Simulation summary

compound	space group	system	theory	result	measured
SrGa2O4	Ama2	-	LDA	computed largest energy gap near the Fermi level 2.779 eV; computed occupied-unoccupied gap 2.779 eV	SrGa2O4 (phase not stated): optical gap = 4.7 eV (optical absorption)
Al5 Fe1 Ru4	P4/mmm, No. 123	neutral Ru-on-Al antisite defect (site 1 of 3), periodic cell with 40 atoms	r²SCAN	mean radial shift ⟨Δr⟩ of the defect's first neighbours (negative if inward) 0.015 Å; largest atomic shift in the host crystal 0.057 Å	-
BaH2TeO2F4	Pmn21	Sb substituting for Te, 1 in 4	HSE06	substitutional energy -0.11 eV	-
Au3 Mn1	I4/mmm, No. 139	(100) surface, 6.0 Å thick	PBEsol	computed energy gap 0.00 eV	-